* Si-O bond-breaking step in wet etching of low-k SiCOH (modeled by the Si(CH3)2(OH)-OH cluster) by H3PO4 in water, microsolvated by 3 additional H2O, c(etchant) = 1 mol/L, direct path without an adduct: ωB97M-V/SMD//B3LYP-D4 (remark: this method missed its lab check; the change with temperature is unreliable) ΔG‡ at 80 °C (maximum rise in G from the reactants or any prior minimum) 101.4 kJ mol⁻¹, common logarithm of the transition-state theory (TST) rate per bond per second in 1 molar etchant at 80 °C -2.1, ΔG‡ at 160 °C (maximum rise in G from the reactants or any prior minimum) 117.9 kJ mol⁻¹, common logarithm of the transition-state theory (TST) rate per bond per second in 1 molar etchant at 160 °C -1.3
* oxidation of the Ge–Si bond in Ge(OSiH3)3-SiH3 (a cluster model of native-oxide-covered SiGe) by aqueous peracetic acid, multistep oxidation in 1 M etchant with 3 extra explicit solvent waters: ωB97M-V/SMD//B3LYP-D4 (remark: this method missed its lab check; the change with temperature is unreliable; ωB97M-V's barriers for Ge and SiGe are far above those from measured etch rates) ΔG‡ at 80 °C (maximum rise in G from the reactants or any prior minimum) 58.6 kJ mol⁻¹, common logarithm of the transition-state theory (TST) rate per bond per second in 1 molar etchant at 80 °C 4.2
* Si–O bond cleavage in Si(OSiH3)3-OH (SiO2 cluster model) by acetic acid in aqueous solution, associative pathway, 3 additional explicit waters, etchant concentration 1 mol/L: ωB97M-V/SMD//B3LYP-D4 (remark: this method missed its lab check; the change with temperature is unreliable) ΔG‡ at 80 °C (maximum rise in G from the reactants or any prior minimum) 76.3 kJ mol⁻¹, common logarithm of the transition-state theory (TST) rate per bond per second in 1 molar etchant at 80 °C 1.6
* Si–Si bond cleavage in the SiGe cluster model SiH2(OH)-Si(SiH3)(GeH3)2 by OH⁻ in aqueous solution, microsolvated by 3 additional H2O, c(etchant) = 1 mol/L, direct path without an adduct: ωB97M-V/SMD//B3LYP-D4 (remark: this method missed its lab check; the change with temperature is unreliable) ΔG‡ at 80 °C (maximum rise in G from the reactants or any prior minimum) 72.3 kJ mol⁻¹, common logarithm of the transition-state theory (TST) rate per bond per second in 1 molar etchant at 80 °C 2.2
* Si–O bond rupture by aqueous HF2⁻ attack on borosilicate glass modeled as the Si(OH)3–OB(OH)3⁻ cluster, associative pathway, 3 additional explicit waters, etchant concentration 1 mol/L: ωB97M-V/SMD//B3LYP-D4 (remark: this method missed its lab check; the change with temperature is unreliable; continuum solvation is poor at so high a charge) ΔG‡ at 80 °C (maximum rise in G from the reactants or any prior minimum) 67.7 kJ mol⁻¹, common logarithm of the transition-state theory (TST) rate per bond per second in 1 molar etchant at 80 °C 2.9
* Si(OSiH3)3-H + NH3(aq) (Si–H cleavage, Si native oxide cluster model), associative pathway, 3 additional explicit waters, etchant concentration 1 mol/L: ωB97M-V/SMD//B3LYP-D4 (remark: this method missed its lab check; the change with temperature is unreliable) ΔG‡ at 80 °C (maximum rise in G from the reactants or any prior minimum) 147.0 kJ mol⁻¹, common logarithm of the transition-state theory (TST) rate per bond per second in 1 molar etchant at 80 °C -8.9
* OH⁻ attack on a Zr(OH)2F-OZr(OH)3 cluster representing ZrO2 with Zr–O bond rupture in aqueous medium, extra explicit H2O: 3, etchant: 1 mol/L, reaction type: hydrolysis: ωB97M-V/SMD//B3LYP-D4 (remark: this method missed its lab check; the change with temperature is unreliable; the metal has fewer neighbors than in many solids, so may react far more easily than its film; the metal may hold too few waters; ωB97M-V's barriers on metals are below measured ones; forms with a further bridge, which can be much lower, were left out) ΔG‡ at 80 °C (maximum rise in G from the reactants or any prior minimum) 57.5 kJ mol⁻¹, common logarithm of the transition-state theory (TST) rate per bond per second in 1 molar etchant at 80 °C 4.4
* aqueous cleavage of the Ge-F bond of Ge(OH)3-F by H2O2 (keeping its O-O bond), associative pathway, 3 additional explicit waters, etchant concentration 1 mol/L: ωB97M-V/SMD//B3LYP-D4 (remark: this method missed its lab check; the change with temperature is unreliable) ΔG‡ at 80 °C (maximum rise in G from the reactants or any prior minimum) 62.9 kJ mol⁻¹, common logarithm of the transition-state theory (TST) rate per bond per second in 1 molar etchant at 80 °C 3.6
* NH3-facilitated water attack on cluster-modeled SiO2 (Si(OH)3-OSi(OH)3) with Si-O bond rupture in an aqueous medium, associative pathway, 3 additional explicit waters, etchant concentration 1 mol/L: ωB97M-V/SMD//B3LYP-D4 (remark: this method missed its lab check; the change with temperature is unreliable) ΔG‡ at 80 °C (maximum rise in G from the reactants or any prior minimum) 66.6 kJ mol⁻¹, common logarithm of the transition-state theory (TST) rate per bond per second in 1 molar etchant at 80 °C 3.0
* OH⁻ attack on an Al(OH)F(H2O)-OAl(OH)2(H2O) cluster representing Al2O3 with Al–O bond rupture in aqueous medium, extra explicit H2O: 3, etchant: 1 mol/L, reaction type: hydrolysis: ωB97M-V/SMD//B3LYP-D4 (remark: this method missed its lab check; the change with temperature is unreliable; the metal has fewer neighbors than in many solids, so may react far more easily than its film; the metal may hold too few waters; ωB97M-V's barriers on metals are below measured ones; forms with a further bridge, which can be much lower, were left out) ΔG‡ at 80 °C (maximum rise in G from the reactants or any prior minimum) 31.8 kJ mol⁻¹, common logarithm of the transition-state theory (TST) rate per bond per second in 1 molar etchant at 80 °C 8.2
* Si cluster model Si(SiH3)2F-H undergoing Si-H oxidation by aqueous HO2⁻, multistep oxidation in 1 M etchant with 3 extra explicit solvent waters: ωB97M-V/SMD//B3LYP-D4 (remark: this method missed its lab check; the change with temperature is unreliable; probably too high, as this functional overestimates saddles with a long O-O bond) ΔG‡ at 80 °C (maximum rise in G from the reactants or any prior minimum) 68.8 kJ mol⁻¹, common logarithm of the transition-state theory (TST) rate per bond per second in 1 molar etchant at 80 °C 2.7
* the aqueous cleavage of the Si-O bond of Si(OH)3-OCH3 (a cluster model of deposited SiO2) by HF2⁻, 3 further explicit waters, etchant at 1 mol/L, associative path: ωB97M-V/SMD//B3LYP-D4 (remark: this method missed its lab check; the change with temperature is unreliable) ΔG‡ at 80 °C (maximum rise in G from the reactants or any prior minimum) 67.1 kJ mol⁻¹, common logarithm of the transition-state theory (TST) rate per bond per second in 1 molar etchant at 80 °C 2.9
* the aqueous oxidation of the Si-Si bond of Si(OSiH3)(SiH3)(OH)-SiH3 (a cluster model of silicon with oxygen) by peracetic acid, 3 further explicit waters, etchant at 1 mol/L, multistep oxidation: ωB97M-V/SMD//B3LYP-D4 (remark: this method missed its lab check; the change with temperature is unreliable) ΔG‡ at 80 °C (maximum rise in G from the reactants or any prior minimum) 92.0 kJ mol⁻¹, common logarithm of the transition-state theory (TST) rate per bond per second in 1 molar etchant at 80 °C -0.7
* aqueous cleavage of the Si-O bond of Si(CH3)3-OSi(OH)3 (a cluster model of a silylated oxide or low-k film) by H2SO4, 3 more waters included explicitly, 1 mol dm⁻³ etchant with its components already associated, proceeds directly with no adduct: ωB97M-V/SMD//B3LYP-D4 (remark: this method missed its lab check; the change with temperature is unreliable) ΔG‡ at 80 °C (maximum rise in G from the reactants or any prior minimum) 105.7 kJ mol⁻¹, log10 of the pseudo-first-order Eyring rate constant per bond in s⁻¹ at 80 °C and 1 mol/L preassociated etchant -2.8, ΔG‡ at 160 °C (maximum rise in G from the reactants or any prior minimum) 121.0 kJ mol⁻¹, log10 of the pseudo-first-order Eyring rate constant per bond in s⁻¹ at 160 °C and 1 mol/L preassociated etchant -1.6
* Ge–Si oxidation by HO2⁻(aq) in SiGe modeled as the GeH3-SiH3 cluster, multistep oxidation in 1 M etchant with 3 extra explicit solvent waters: ωB97M-V/SMD//B3LYP-D4 (remark: this method missed its lab check; the change with temperature is unreliable; ωB97M-V's barriers for Ge and SiGe are far above those from measured etch rates) ΔG‡ at 80 °C (maximum rise in G from the reactants or any prior minimum) 55.3 kJ mol⁻¹, common logarithm of the transition-state theory (TST) rate per bond per second in 1 molar etchant at 80 °C 4.7
* H3PO4 attack in water that cleaves the Si–N bond at the Si(NH2)-NH corner of a Si4(NH)6 cage (a model of silicon nitride with the other corners H-capped), microsolvated by 3 additional H2O, c(etchant) = 1 mol/L, direct path without an adduct: ωB97M-V/SMD//B3LYP-D4 (remark: this method missed its lab check; the change with temperature is unreliable; ωB97M-V's Si-N barriers are far below those from measured etch rates) ΔG‡ at 80 °C (maximum rise in G from the reactants or any prior minimum) 20.5 kJ mol⁻¹, common logarithm of the transition-state theory (TST) rate per bond per second in 1 molar etchant at 80 °C 9.8, ΔG‡ at 160 °C (maximum rise in G from the reactants or any prior minimum) 37.5 kJ mol⁻¹, common logarithm of the transition-state theory (TST) rate per bond per second in 1 molar etchant at 160 °C 8.4
* H2F3⁻-mediated Si–N bond breaking in the Si(OH)3-NH2 cluster model of silicon nitride in water, associative pathway, 3 additional explicit waters, etchant concentration 1 mol/L: ωB97M-V/SMD//B3LYP-D4 (remark: this method missed its lab check; the change with temperature is unreliable; ωB97M-V's Si-N barriers are far below those from measured etch rates) ΔG‡ at 80 °C (maximum rise in G from the reactants or any prior minimum) 27.2 kJ mol⁻¹, common logarithm of the transition-state theory (TST) rate per bond per second in 1 molar etchant at 80 °C 8.8
* Si-O bond breaking (Al silicate cluster: Si(OH)3-OAl(OH)2(H2O), etchant: H3PO4, solvent: water), associative pathway, 3 additional explicit waters, etchant concentration 1 mol/L: ωB97M-V/SMD//B3LYP-D4 (remark: this method missed its lab check; the change with temperature is unreliable; the metal has fewer neighbors than in many solids, so may react far more easily than its film; the metal may hold too few waters; forms with a further bridge, which can be much lower, were left out) ΔG‡ at 80 °C (maximum rise in G from the reactants or any prior minimum) 61.4 kJ mol⁻¹, common logarithm of the transition-state theory (TST) rate per bond per second in 1 molar etchant at 80 °C 3.8, ΔG‡ at 160 °C (maximum rise in G from the reactants or any prior minimum) 81.1 kJ mol⁻¹, common logarithm of the transition-state theory (TST) rate per bond per second in 1 molar etchant at 160 °C 3.2
* Ge–Si bond cleavage by aqueous HF2⁻ in Ge(OSiH3)2(SiH3)-SiH3 (a cluster model of SiGe beneath its native oxide), associative pathway, 3 additional explicit waters, etchant concentration 1 mol/L: ωB97M-V/SMD//B3LYP-D4 (remark: this method missed its lab check; the change with temperature is unreliable; rough, as its top isn't a saddle; ωB97M-V's barriers for Ge and SiGe are far above those from measured etch rates) ΔG‡ at 80 °C (maximum rise in G from the reactants or any prior minimum) 152.3 kJ mol⁻¹, common logarithm of the transition-state theory (TST) rate per bond per second in 1 molar etchant at 80 °C -9.7
* the aqueous cleavage of the Ti-N bond of Ti(OH)3-NH2 (a cluster model of the oxidised surface of a nitride of Ti) by HF with H3O⁺, 3 further explicit waters, etchant at 1 mol/L, its parts already together, a path on which the metal first binds the new group: ωB97M-V/SMD//B3LYP-D4 (remark: this method missed its lab check; the change with temperature is unreliable; the metal has fewer neighbors than in many solids, so may react far more easily than its film; the metal may hold too few waters; ωB97M-V's barriers on metals are below measured ones) ΔG‡ at 80 °C (maximum rise in G from the reactants or any prior minimum) 43.7 kJ mol⁻¹, log10 of the pseudo-first-order Eyring rate constant per bond in s⁻¹ at 80 °C and 1 mol/L preassociated etchant 6.4
* OH⁻ attack on a SiH(GeH3)F-GeH3 cluster representing SiGe with Si–Ge bond rupture in aqueous medium, associative pathway, 3 additional explicit waters, etchant concentration 1 mol/L: ωB97M-V/SMD//B3LYP-D4 (remark: this method missed its lab check; the change with temperature is unreliable; rough, as its top isn't a saddle; ωB97M-V's barriers for Ge and SiGe are far above those from measured etch rates) ΔG‡ at 80 °C (maximum rise in G from the reactants or any prior minimum) 46.8 kJ mol⁻¹, common logarithm of the transition-state theory (TST) rate per bond per second in 1 molar etchant at 80 °C 5.9
* aqueous-phase Si–C bond cleavage by H2O in a SiF3-CH3 cluster model of low-k organosilicate glass, associative mechanism, in pure water, 4 extra water molecules treated explicitly: ωB97M-V/SMD//B3LYP-D4 (remark: this method missed its lab check; the change with temperature is unreliable) ΔG‡ at 80 °C (maximum rise in G from the reactants or any prior minimum) 162.8 kJ mol⁻¹, log10 k (Eyring, per bond, k in s⁻¹, 80 °C, pure water) -11.2, ΔG‡ at 160 °C (maximum rise in G from the reactants or any prior minimum) 178.5 kJ mol⁻¹, log10 k (Eyring, per bond, k in s⁻¹, 160 °C, pure water) -8.6
* hydrolytic Si–N scission by the acid H3O⁺(aq) in a Si(OH)3-NHSiH3 cluster representing silicon nitride, associative pathway, 3 additional explicit waters, etchant concentration 1 mol/L: ωB97M-V/SMD//B3LYP-D4 (remark: this method missed its lab check; the change with temperature is unreliable; ωB97M-V's Si-N barriers are far below those from measured etch rates) ΔG‡ at 80 °C (maximum rise in G from the reactants or any prior minimum) 54.5 kJ mol⁻¹, common logarithm of the transition-state theory (TST) rate per bond per second in 1 molar etchant at 80 °C 4.8, ΔG‡ at 160 °C (maximum rise in G from the reactants or any prior minimum) 71.8 kJ mol⁻¹, common logarithm of the transition-state theory (TST) rate per bond per second in 1 molar etchant at 160 °C 4.3
* cleavage of the Al–O bond by H3PO4 in water for the Al(OH)2(H2O)-OAl(OH)2(H2O) cluster model of Al2O3, plus 3 explicit H2O, etchant conc. 1 M, route beginning with attachment of the incoming group to the metal: ωB97M-V/SMD//B3LYP-D4 (remark: this method missed its lab check; the change with temperature is unreliable; the metal has fewer neighbors than in many solids, so may react far more easily than its film; the metal may hold too few waters; ωB97M-V's barriers on metals are below measured ones; forms with a further bridge, which can be much lower, were left out) ΔG‡ at 80 °C (maximum rise in G from the reactants or any prior minimum) 52.1 kJ mol⁻¹, common logarithm of the transition-state theory (TST) rate per bond per second in 1 molar etchant at 80 °C 5.2, ΔG‡ at 160 °C (maximum rise in G from the reactants or any prior minimum) 52.7 kJ mol⁻¹, common logarithm of the transition-state theory (TST) rate per bond per second in 1 molar etchant at 160 °C 6.6
* OH⁻ attack on a SiF3-OSi(OH)2F cluster representing SiO2 with Si–O bond rupture in aqueous medium, associative pathway, 3 additional explicit waters, etchant concentration 1 mol/L: ωB97M-V/SMD//B3LYP-D4 (remark: this method missed its lab check; the change with temperature is unreliable) ΔG‡ at 80 °C (maximum rise in G from the reactants or any prior minimum) 72.8 kJ mol⁻¹, common logarithm of the transition-state theory (TST) rate per bond per second in 1 molar etchant at 80 °C 2.1
* cleavage of the Si–Sn bond by HF in water for the SiH3-SnH3 cluster model of SiGeSn, associative pathway, 3 additional explicit waters, etchant concentration 1 mol/L: ωB97M-V/SMD//B3LYP-D4 (remark: this method missed its lab check; the change with temperature is unreliable; rough, as its top isn't a saddle) ΔG‡ at 80 °C (maximum rise in G from the reactants or any prior minimum) 85.1 kJ mol⁻¹, common logarithm of the transition-state theory (TST) rate per bond per second in 1 molar etchant at 80 °C 0.3
* wet-etch step in which HF and H3O⁺ in water jointly break the Ta-O bond of the Ta2O5 cluster model TaO(OH)2-OTaO(OH)2, with 3 extra waters treated explicitly, 1 mol L⁻¹ preassembled etchant, metal first coordinates the incoming group: ωB97M-V/SMD//B3LYP-D4 (remark: this method missed its lab check; the change with temperature is unreliable; the metal has fewer neighbors than in many solids, so may react far more easily than its film; the metal may hold too few waters; ωB97M-V's barriers on metals are below measured ones; forms with a further bridge, which can be much lower, were left out) ΔG‡ at 80 °C (maximum rise in G from the reactants or any prior minimum) 71.8 kJ mol⁻¹, log10 of the pseudo-first-order Eyring rate constant per bond in s⁻¹ at 80 °C and 1 mol/L preassociated etchant 2.2
* the aqueous cleavage of the Ti-N bond of Ti(OH)3-NH2 (a cluster model of the oxidised surface of a nitride of Ti) by HF, 3 further explicit waters, etchant at 1 mol/L, a path on which the metal first binds the new group: ωB97M-V/SMD//B3LYP-D4 (remark: this method missed its lab check; the change with temperature is unreliable; the metal has fewer neighbors than in many solids, so may react far more easily than its film; the metal may hold too few waters; ωB97M-V's barriers on metals are below measured ones) ΔG‡ at 80 °C (maximum rise in G from the reactants or any prior minimum) 32.8 kJ mol⁻¹, common logarithm of the transition-state theory (TST) rate per bond per second in 1 molar etchant at 80 °C 8.0
* aqueous cleavage of the Si-O bond of Si(OH)F2-OSiH3 (a cluster model of SiO2) by water (helped by NH4⁺), associative pathway, 3 additional explicit waters, etchant concentration 1 mol/L: ωB97M-V/SMD//B3LYP-D4 (remark: this method missed its lab check; the change with temperature is unreliable) ΔG‡ at 80 °C (maximum rise in G from the reactants or any prior minimum) 61.9 kJ mol⁻¹, common logarithm of the transition-state theory (TST) rate per bond per second in 1 molar etchant at 80 °C 3.7
* HF2⁻-mediated Si–N bond breaking in the Si(NH2)F2-NHSiH3 cluster model of silicon nitride in water, associative pathway, 3 additional explicit waters, etchant concentration 1 mol/L: ωB97M-V/SMD//B3LYP-D4 (remark: this method missed its lab check; the change with temperature is unreliable; ωB97M-V's Si-N barriers are far below those from measured etch rates) ΔG‡ at 80 °C (maximum rise in G from the reactants or any prior minimum) 40.7 kJ mol⁻¹, common logarithm of the transition-state theory (TST) rate per bond per second in 1 molar etchant at 80 °C 6.9
* aqueous cleavage of the In-O bond of In(OH)2(H2O)-OSn(OH)3 (a cluster model of an oxide of In, Ga, Zn or Sn, such as IGZO or ITO) by HCl, with 3 extra waters treated explicitly, 1 mol L⁻¹ preassembled etchant, metal first coordinates the incoming group: ωB97M-V/SMD//B3LYP-D4 (remark: this method missed its lab check; the change with temperature is unreliable; the metal has fewer neighbors than in many solids, so may react far more easily than its film; the metal may hold too few waters; ωB97M-V's barriers on metals are below measured ones; forms with a further bridge, which can be much lower, were left out) ΔG‡ at 80 °C (maximum rise in G from the reactants or any prior minimum) 49.0 kJ mol⁻¹, log10 of the pseudo-first-order Eyring rate constant per bond in s⁻¹ at 80 °C and 1 mol/L preassociated etchant 5.6
* Si–Ge oxidation by HO2⁻(aq) in SiGe modeled as the SiH2(OH)-GeH3 cluster, multistep oxidation in 1 M etchant with 3 extra explicit solvent waters: ωB97M-V/SMD//B3LYP-D4 (remark: this method missed its lab check; the change with temperature is unreliable; ωB97M-V's barriers for Ge and SiGe are far above those from measured etch rates) ΔG‡ at 80 °C (maximum rise in G from the reactants or any prior minimum) 34.5 kJ mol⁻¹, common logarithm of the transition-state theory (TST) rate per bond per second in 1 molar etchant at 80 °C 7.8